DFT results

Formula  Space group  Case  Functional  Remark  Isotropic hyperfine coupling constant a_iso for ¹¹⁵In [MHz]  Anisotropic ¹¹⁵In hyperfine interaction constant b (A∥ = a + 2b) [MHz]
bixbyite In2O3  Ia-3  Zn on In's site next to Zn on In's site, charge -1, spin 1/2, on the In site with 6 O at a mean 2.18 Å and the In site with 6 O at a mean 2.19 Å, about C1 symmetry, nucleus: In with 6 O at 2.15 to 2.26 Å, 4.06 Å from the atom with the most spin  HSE  this charge is never the stable one; the isotropic part lacks core polarization  -44.0  0.84